Calculated properties

Within r²SCAN molecular dynamics, the recoil ejection of SiO from the surface of Si0.5Ge0.5(100) (2×1), H-capped on every dimer atom, with 6.5 nm⁻² of extra O added (kick along the outward normal to the group SiO as a whole with ligands that it shared with its neighbours, which has 2 Si-Si, 1 Si-Ge and 1 O-Si bonds to the surface and whose Si lies 3.56 Å below the highest atom, 1.22 nm² cell at 0 K, one trajectory after a recoil of 11.18 eV) is found to have a SiO center-of-mass kinetic energy along the surface normal at 88.03 fs of 1.95 eV, a SiO center-of-mass kinetic energy along the surface normal at 106.03 fs of 1.56 eV, a SiO center-of-mass kinetic energy along the surface normal at 125.53 fs of 1.23 eV, a SiO center-of-mass kinetic energy along the surface normal at 148.03 fs of 1.07 eV and a SiO center-of-mass kinetic energy along the surface normal at 172.03 fs of 1.04 eV.